DFT results

C on O's site in CaCo2O4 [Pnma] (site 4c at 0.3 0.25 0.85, in the growth that favours it most) was studied in r2SCAN with HSE06 band edges (remark: further charges may be stable), where its defect formation energy ΔH<sub>D</sub>,q (q = 0, E<sub>F</sub> = E<sub>V</sub>) equals 5.93 eV and its defect formation energy ΔH<sub>D</sub>,q (q = -1, E<sub>F</sub> = E<sub>V</sub>) equals 8.56 eV.
A statistically disordered mixed crystal of ZnSnAsP [I-42d] was studied in r2SCAN+rVV10, where its average Zn–As nearest-neighbor distance equals 2.45 Å, its average Zn–P nearest-neighbor distance equals 2.37 Å, its average Sn–As nearest-neighbor distance equals 2.60 Å and its average Sn–P nearest-neighbor distance equals 2.53 Å.
A neutral O vacancy defect in La<sub>2</sub>SiO<sub>5</sub> (lanthanum monosilicate) [C2/c] (at (0.21, 0.13, 0.66), Wyckoff 8f, μ_O at the O-rich limit) was studied in DFT-r2SCAN, where its defect formation energy equals 6.07 eV.
Zn2WO4 [C2/c] was studied in DFT-r2SCAN, where its distance to the convex hull equals 92 meV atom⁻¹, its E<sub>coh</sub> equals 4.94 eV atom⁻¹, its crystal density equals 6.72 g/cm^3 and its formation energy with SOC equals -1.751 eV atom⁻¹.
Within DFT-r2SCAN, a neutral C vacancy defect in AlSiCN [P3m1] (carbon-rich environment) is found to have an unrelaxed E<sub>form</sub> of 5.63 eV.
Within DFT-r2SCAN, a neutral Co vacancy in D03 Fe3Co [Fm-3m] (Co-rich) is found to have an unrelaxed E<sub>form</sub> of 3.28 eV and a total magnetic moment change ΔM of -1.7 μ_B.
A defect pair of substitutional N on the O site and substitutional Sr on the Hf site in monoclinic hafnium(IV) oxide was studied in DFT-r2SCAN, where its binding energy of the complex for (N<sub>O</sub>-Sr<sub>Hf</sub>)<sup>2+</sup> formed from N<sub>O</sub><sup>4+</sup> + Sr<sub>Hf</sub><sup>2-</sup> (positive if bound) equals 2.91 eV, its binding energy of the complex for (N<sub>O</sub>-Sr<sub>Hf</sub>)<sup>-</sup> formed from N<sub>O</sub><sup>+</sup> + Sr<sub>Hf</sub><sup>2-</sup> (positive if bound) equals 1.22 eV and its binding energy of the complex for (N<sub>O</sub>-Sr<sub>Hf</sub>)<sup>3-</sup> formed from N<sub>O</sub><sup>-</sup> + Sr<sub>Hf</sub><sup>2-</sup> (positive if bound) equals -0.79 eV.
A statistically disordered mixed crystal of LaV<sub>x</sub>Pd<sub>1−x</sub>O<sub>3</sub> (x = 0.25) [P2<sub>1</sub>/c] was studied in r2SCAN+U (remark: The cell didn't keep the structure that is given, since it was strained by 6%, so its values are those of a distorted form), where its volume per atom equals 13.4 A^3/atom.
Within DFT-r2SCAN, the (40-1) surface of NiCr2Se4 [C2/m] (ending in half a plane of Ni over Se, from the bulk band edges) is found to have an electron affinity (EA) of 4.88 eV.
A statistically disordered mixed crystal of AgIn(Se<sub>1−x</sub>S<sub>x</sub>)<sub>2</sub> (x = 0.75) [I-42d] was studied in DFT-HSE06, where its calculated E<sub>g</sub> (with SOC) equals 1.31 eV and its calculated bowing constant of the band gap equals 0.03 eV.
Within r2SCAN+rVV10 with HSE06 band edges, substitutional Br on the Te site in InGeTe<sub>3</sub> [P-31m] (under the most favorable growth conditions for the defect) (remark: further charges may be stable) is found to have a formation energy with the Fermi level at midgap of 0.35 eV.
Within DFT-HSE06, interstitial S in Y<sub>2</sub>S<sub>3</sub> (diyttrium trisulfide) [Pnma] is found to have a trap level E<sub>t</sub> − E<sub>v</sub> (2+/0) of 0.80 eV and a trap depth E<sub>c</sub> − E<sub>t</sub> (2+/0) of 0.66 eV.
Within DFT-r2SCAN, the (101) surface plane of chalcopyrite zinc silicon nitride (top layer half a layer of N, then Zn) is found to have a calculated forbidden gap width at the crystal surface of 1.33 eV.
The (101) surface of LiLa2HO3 [Immm] (ending in half a plane of LiO over O, from the bulk band edges) was studied in DFT-r2SCAN, where its electron affinity (EA) equals 1.93 eV.
Within r2SCAN+rVV10, the (1-11) surface plane of AlPSe<sub>3</sub>S [P1] (top layer half a layer of Se, then AlP and, on the other side, top layer half a layer of Se, then S) is found to have an average surface energy of the two slab faces of 0.57 J/m2, a filled surface-state level above E<sub>v</sub> of 0.74 eV and a half the trace of the mean surface stress tensor (tensile positive) of 0.0 N/m.
The (103) surface plane of Sr<sub>2</sub>Fe<sub>2</sub>OSe<sub>2</sub>F<sub>2</sub> [I4/mmm] (top layer FeO, then Se, from the bulk band edges) was studied in DFT-HSE06, where its ionization potential equals 5.52 eV.